DFT results

bare amorphous HfO2 surface, MoO2Cl2 adsorbed on a full inhibitor layer of aniline (bound by aniline → C6H6N* + H*; 1.7 per nm²), less one molecule per cell,, 1.19 nm² cell, gas at 10 Pa by transition-state theory on HSE06-D3(BJ)//r²SCAN+rVV10 (remark: not checked against measurements; one patch of a glass that a learned potential made; the reference layer relaxed to a lower form; with estimated vibrations) => log10 of the equilibrium fractional coverage by the intact molecule at 400 °C, ignoring reactions 0.0